Calculated properties

Calculations on the exit-channel complex of the gas-phase RhCl₃ + Al(C₂H₅)₃ → Rh(C₂H₅)Cl₂ + Al(C₂H₅)₂Cl ligand exchange (spin multiplicity 1) with ωB97X-D3(BJ) yield a rhodium–aluminum interatomic distance for the additional bond joining the reactants of 2.46 Å, a Mayer bond order of the additional Rh–Al bond between the two reactants of 0.34, a rhodium–carbon interatomic distance for the additional bond joining the reactants of 2.07 Å, a Mayer bond order of the additional Rh–C bond between the two reactants of 0.85, a chlorine–aluminum interatomic distance for the additional bond joining the reactants of 2.20 Å and a Mayer bond order of the additional Cl–Al bond between the two reactants of 0.75.